Computed values

According to SCAN, monoclinic Ag₂Ba₂Te₃ in C2/m has an atomic volume of 33.4 A^3/atom.